First-principles data

PET-OMAD-S (machine-learned potential) predicts that zincblende Sn₀.₅Ge₀.₅ has an energy relative to the Amm2 structure of -81.44 meV/atom.

rMS-RPBEl gives FePdNi (space group Imm2) (remark: doubtful: it includes the strain energy of another functional's geometry) an energy relative to the Amm2 structure of 3.53 meV/atom.